First-principles data

According to DFT (r2SCAN), an H atom (neighbours Ga at 1.61 Å (which has 4 O), Ga at 1.79 Å (4 O); nearest O at 2.26 and 2.41 Å) at interstitial H (charge -1; as H on metal; nearest metals Ga at 1.6 Å, Ga at 1.8 Å, Ga at 2.6 Å, Zn at 2.7 Å and Zn at 3.4 Å) in amorphous InGaZnO4 of low density (5.24 g/cm³) (remark: such values missed their lab check, which had only other elements; a learned potential made the glass; usually not the lowest form at this charge) has a C_Q (e²qQ/h) of ²H of 0.061 MHz and an asymmetry parameter η of the electric field gradient tensor of 0.63.